Computed values

Q: What does GGA-PBE give for CsCl-type ScAg (remark: without LO-TO splitting)?
A: The ω_max(Γ) is 158 cm-1.